{"compound": "Ru(CH3C(CH)C(CH2)CH3) adsorbed on Ru/Si-terminated CsCl-type RuSi(110) precovered with 14.4 Si per nm²", "system": "0.97 nm² cell", "method": "r2SCAN+rVV10//rev-vdW-DF2", "remark": "the same calculation in rev-vdW-DF2 missed its lab check on clean surfaces; the surface itself rearranges; an adsorbed state may be short-lived", "E_f [reference phases: Ru(s), CH4(g), H2(g)] [eV]": 5.05}
{"compound": "Br atom transfer from adsorbed SiBrI to the Si-terminated Mo5Si3(110) surface, leaving SiI*", "method": "optB88-vdW//rev-vdW-DF2", "remark": "not checked against measurements", "energy change of the surface reaction, each species adsorbed on its own [eV]": -0.46}
{"compound": "Si(100)-(2×1), with one H on each dimer atom", "system": "etch step (*Si)2(*SiH)Si• + IF5(g) → (*Si)2(*SiH)SiF + IF4(g) (the dangling bond taking F from IF5), 1.18 nm² cell", "method": "rev-vdW-DF2//r2SCAN+rVV10", "remark": "r2SCAN+rVV10 missed its lab check on barriers; other bonds change too; semilocal DFT tends to lower or remove radicals' barriers", "ΔE‡_rev (adsorbed products → TS) [eV]": 2.86, "effective barrier (largest energy rise from an earlier to a later state along the pathway, including desorption) [eV]": 1.31}
{"compound": "a Wulff-shaped particle of α-PbO2-type (Pbcn) GeO2", "system": "with water at a chemical potential of -1.0 eV from a free molecule's energy at 0 K, from bulk and surface energies alone", "method": "r2SCAN+rVV10", "remark": "this method missed its lab check; rough under about 2 nm", "equivalent sphere diameter below which it is more stable than the rutile (P42/mnm) phase (at that phase's density) [nm]": 1.3}
{"compound": "the reaction Al(C2H5)3* → Al(C2H5)2* + C2H5* on Al/Ni-terminated NiAl(110) precovered with 3.2 C2H5 per nm²", "system": "0.94 nm² cell", "method": "harmonic transition-state theory on rev-vdW-DF2", "remark": "this method missed its lab check on clean surfaces' barriers; the saddle has no imaginary mode on a rigid slab; any barrier to entering the layer is left out; may be too fast, as any rise to the separated fragments isn't counted", "log10 of the unblocked reaction probability per gas-surface encounter at 300 °C (no blocking by the layer)": -0.3}
{"compound": "NH2NH adsorbate on Rh(211) precovered with ethylcyclopentadienyl at an areal density of 1.7 nm⁻²", "system": "1.78 nm² of surface per periodic cell", "method": "rev-vdW-DF2", "remark": "this method missed its lab check on clean surfaces; the clean surface was searched harder than the layer; the clean surface's cell may differ in width", "adsorption energy penalty vs. the clean surface (positive = weaker binding) [eV]": 0.26}
{"compound": "amorphous GaZnO_x (Ga/Zn = 1/5)", "system": "Zn atom (bonded to 3 O and 1 H; to 4 O without the defect; 1.89 Å from the defect) at an O vacancy holding one H (charge +1; as H on metal; the missing O was bonded to 2 Ga and 1 Zn; nearest metals Ga at 1.7 Å, Zn at 2.0 Å, Ga at 2.9 Å, Zn at 3.1 Å and Ga at 3.4 Å)", "method": "LAK on r2SCAN geometries", "remark": "such values missed their lab check; a learned potential made the glass", "⁶⁷Zn quadrupole coupling C_Q (eQV_zz/h) [MHz]": 27.1}
{"compound": "cubic Sc2O3", "space_group": "Ia-3", "system": "interstitial N, with the pure elements as reservoirs", "method": "hybrid DFT (HSE06)", "remark": "a lower state may be missing; the guest may have taken a host atom's site; not checked against measurements", "defect formation energy at the valence band maximum (q = -3) [eV]": 14.52}